ωB97M-V/SMD//B3LYP-D4 predicts that the wet chemical oxidation of the Zn-Te bond in ZnTe (cluster model Zn(OH)(H₂O)₂-TeH) by aqueous Br₂ (3 extra explicit H2O, [etchant] = 1 M, multistep oxidation pathway) (remark: this method missed its lab check; the vibrations don't confirm a saddle; includes the metal's uptake of water; the metal may hold too few waters) has an electronic energy of the fourth transition state relative to the separated reactants (Zn-Br forms and Zn-Te breaks) of -234.2 kJ/mol.